| Compound | Space group | System | Functional | Remark | Result | observed |
|---|---|---|---|---|---|---|
| Cs3AgO | P63/mmc | - | DFT-PBEsol | - | volume 39 Å³/atom | - |
| Li3VS3Se | R3m | - | HSEsol | - | calculated band gap 2.8 eV | - |
| α-V2O5 | Pmmn | Mn-on-vanadium substitution (Mn_V), 6.25% Mn | DFT-HSE06 | doubtful: it relaxed to a cell whose proportions differ from the given one's by over 8% | calculated widest gap near the Fermi level 2.951 eV; calculated gap between filled and empty levels 2.951 eV; net spin moment of the cell 2 μB; largest spin moment on one atom 2.167 μB | V2O5 (Pmmn): band gap = 2.17 eV (n-type, bulk oxide) |
| SnGe3(100) surface | P2/m | 6.8 Å film, hydrogen-capped | DFT-HSE06 | doubtful: this k-mesh is coarse for a metal | electron affinity 4.0 eV | - |
| La4Ti2N4Te3S | Amm2 | - | DFT-HSE06 | - | volume 21 Å³/atom | - |
| Sc3AuAl2 | - | thin film exposing the (110) face, about 10 Å thick, with In for the outermost Al | DFT-PBEsol | - | calculated band gap 0.0 eV | - |
| Sc2S2BrI | - | sheet | r2SCAN+D3(BJ) | doubtful | ionization energy 6.5 eV | - |
| CeAgPb(10-10) surface | P63mc | 8.4 Å film | DFT (LDA) | doubtful: it includes the strain energy of another functional's geometry | surface energy 1.3 J/m2 | - |
| LaYNiCu | Amm2 | - | DFT-HSE06 | - | density of states within about 0.2 eV of the Fermi level 0.686 states/eV per atom | - |
| RhCuSe4 | P2/m | - | DFT (LDA) | - | density of states within about 0.2 eV of the Fermi level 0.245 states/eV per atom | - |
| ZrNbO4(001) surface | C2/m | 12.8 Å film | DFT-PBEsol | doubtful: a missing or small moment may come from starting with too little spin, or none | surface energy 0.8 J/m2 | - |
| Y4CN(110) surface | Imma | 7.5 Å film | DFT-r2SCAN | - | mean distance to the nearest neighbour 2.378 Å; distance between the film's outermost nuclei 5.235 Å; shortest distance between two atoms 2.359 Å | - |
| Au4In3Sn3 | P3m1 | - | PET-OMat-S (machine-learned potential) | - | shear modulus (Hill average) 17.78 GPa; Young's modulus (Hill average) 48.58 GPa; elastic constant C11 76.02 GPa; elastic constant C12 49.07 GPa; elastic constant C13 47.37 GPa; elastic constant C33 113.7 GPa | - |
| L12 Ni3Fe | - | - | HSEsol | - | density of states within about 0.4 eV of the Fermi level 0.277 states/eV per atom; spin polarisation near the Fermi level -17.00 %; largest spin moment on one atom 3.515 μB | ordered moment = 3 μB (for Fe, ordered alloy, approximate value, neutron scattering) |
| VRh3 | Pm-3m | - | MVS | - | calculated band gap 0.0 eV | - |
| Pd5CdP | P4/mmm | S-on-P substitution (SP), 1 in 4 | TM | doubtful: it includes the strain energy of another functional's geometry | substitution energy 1.0 eV | - |
| Mg3Pd3Ga2 | Cmcm | (001) surface, 13.1 Å film | PET-OMAD-S (machine-learned potential) | - | surface energy 1.1 J/m2 | - |
| SiCl2 | Pnma | neutral Si interstitial, 24-atom cell | rVV10 | - | calculated widest gap near the Fermi level 1.488 eV; calculated gap between filled and empty levels 1.488 eV | - |
| Ta5GaSi2 | Fmmm | Sn-on-Ga substitution (SnGa), 1 in 4 | N12 | doubtful: it includes the strain energy of another functional's geometry | substitution energy 0.8 eV | - |
| Ba2Sn3S8 | C2/m | neutral Sn-site vacancy (VSn) (site 2 of 2), 26-atom cell, from the pure elements | PET-MAD-S 1.6 (machine-learned potential) | - | defect formation energy 2.4 eV | - |
| Y2V2O7(110) surface | C2/m | 5.3 Å film | r2SCAN+D3(BJ) | - | net moment 0.2 μB/atom | - |
| In4P3Sb | P1 | Se-on-Sb substitution (SeSb) (site 1 of 2), 1 in 4 | r2SCAN+SOC | doubtful | substitution energy -0.4 eV | - |
| Sc2S3(010) surface | C2/c | 16.3 Å film | WC | - | calculated band gap 1.2 eV | bulk Sc2S3 (Fddd): band gap = 2.8 eV |
| LaLuO3 | P-6m2 | - | DFT-r2SCAN | - | elastic constant C44 29.30 GPa; Poisson's ratio (Hill average) 0.348; longitudinal speed of sound in a polycrystal 5.216 km/s; transverse speed of sound in a polycrystal 2.521 km/s; elastic Debye temperature 310.4 K | - |
| MgZn2S2Se | Imm2 | - | DFT-r2SCAN | - | volume 22 Å³/atom | - |
| BaZnTiSe4(100) surface | P4/nbm | 4.1 Å film | DFT-PBEsol | - | ionization energy 5.5 eV | - |
| Nb4Sn3 | I4/mmm | Al substituting for Sn (14-fold site), 1 in 15 | r2SCAN+rVV10 | doubtful | substitution energy -0.2 eV | - |
| Fe6Ga2Al | C2/m | neutral Al-on-Fe antisite (AlFe) (next to 1 Al, 9 Fe and 4 Ga), 27-atom cell, from the pure elements | DFT-PBEsol | - | defect formation energy -0.1 eV | - |
| Nb2W2S5Se3 | P1 | - | GFN1-xTB (tight binding) | doubtful: it relaxed to a cell whose proportions differ from the given one's by over 8% | density of states within about 0.4 eV of the Fermi level 0.548 states/eV per atom | - |
| Ti2CoNi2Si4 | P-3m1 | neutral Si-on-Ni antisite (SiNi), 36-atom cell, from the pure elements | DFT-PBEsol | - | defect formation energy 2.0 eV | - |
| AuAlSeS | Cm | - | SG4 | - | shear modulus (Hill average) 23.92 GPa; Young's modulus (Hill average) 65.02 GPa; highest zone-centre vibration of the computed cell 449.5 cm⁻¹; Poisson's ratio (Hill average) 0.359; longitudinal speed of sound in a polycrystal 4.011 km/s; transverse speed of sound in a polycrystal 1.881 km/s | - |
| ZnV2O6 | Amm2 | neutral Zn-on-vanadium antisite (Zn_V) (7-fold site), 36-atom cell | DFT (LDA) | doubtful | net spin moment of the cell 0.000 μB; largest spin moment on one atom 0.000 μB | - |